Calculated properties

Compound; Space group; System; Functional; Remark; Result; experimental value
Hf4TiC2N3; R3m; uniaxial [0001] strain of +1.5%; GGA-PBE; -; density of states within about 0.2 eV of the Fermi level 0.262 states/eV per atom; -
Pd6GeSi2; P-6; -; MS2; -; density of states within about 0.2 eV of the Fermi level 0.213 states/eV per atom; -
TiReSSe3; P3m1; in the NbReSSe3 lattice; LDA; -; "density of states within about 0.2 eV of the Fermi level 0.685 states/eV per atom; largest spin moment on one atom 0.000 μB"; -
Zr3P2S3; P-62m; uniaxial strain ∥ [0001]: -1.5%, transverse dimensions constant; GGA-PBE; -; "density of states within about 0.2 eV of the Fermi level 0.190 states/eV per atom; energy relative to the unstrained cell 2.016 meV/atom; uniaxial stress, positive in tension -2.081 GPa"; -
CoAuAl3; P3m1; uniaxial [0001] strain of -2%; GGA-PBE; -; density of states within about 0.2 eV of the Fermi level 0.238 states/eV per atom; -
FePtPd; P3m1; -; GGA-PBE; not the ground state; "density of states within about 0.2 eV of the Fermi level 0.791 states/eV per atom; mean Fermi velocity 4.531 10⁵ m/s; spin polarisation near the Fermi level -52.99 %; largest spin moment on one atom 3.029 μB; Drude plasma energy (mean over directions) 6.453 eV; Drude plasma energy (in the basal plane) 7.103 eV"; -
Zr3CN; R-3; (0001) biaxial strain, ε_∥ = -3%, ε_⊥ = 0; PW91; -; density of states within about 0.2 eV of the Fermi level 0.688 states/eV per atom; -
HfPtSe2Te2; P2/m; under 3 GPa; r²SCAN; -; density of states within about 0.2 eV of the Fermi level 0.195 states/eV per atom; -
NiAs-type CrTe; P63/mmc; uniaxial strain ∥ [11-20]: +2%, transverse dimensions constant; SCAN; -; "density of states within about 0.2 eV of the Fermi level 0.350 states/eV per atom; mean Fermi velocity 4.584 10⁵ m/s; spin polarisation near the Fermi level 100 %; largest spin moment on one atom 4.000 μB"; unstrained CrTe (NiAs type, P63/mmc): ordered moment 2.45 μB (for Cr)
LuTiSO6; P312; -; GGA-PBE; -; density of states within about 0.2 eV of the Fermi level 0.482 states/eV per atom; -
LaZn; Pm-3m; in the YZn lattice; LDA; -; "density of states within about 0.2 eV of the Fermi level 0.930 states/eV per atom; mean Fermi velocity 4.981 10⁵ m/s"; -
WPt2S6; -; sheet; GFN1-xTB (tight binding); -; density of states within about 0.2 eV of the Fermi level 0.869 states/eV per atom; -
Hf3TiAl2C2; P3m1; under biaxial strain of +0.75% in the (10-10) plane; r²SCAN; -; "density of states within about 0.2 eV of the Fermi level 0.302 states/eV per atom; energy relative to the unstrained cell 1.844 meV/atom; mean in-plane stress, positive in tension 2.446 GPa"; -
Zr2Ir; I4/mcm; under biaxial strain of +1% in the (001) plane; LDA; -; "density of states within about 0.2 eV of the Fermi level 1.150 states/eV per atom; energy relative to the unstrained cell 3.707 meV/atom; mean in-plane stress, positive in tension 2.975 GPa"; -
KVS2; R3m; in the KVSe2 lattice; vdW-DF2; -; "density of states within about 0.2 eV of the Fermi level 1.026 states/eV per atom; mean Fermi velocity 0.906 10⁵ m/s; spin polarisation near the Fermi level 100 %; largest spin moment on one atom 2.119 μB"; -
In3NSb2; P3m1; -; GGA-PBEsol; -; density of states within about 0.2 eV of the Fermi level 0.266 states/eV per atom; -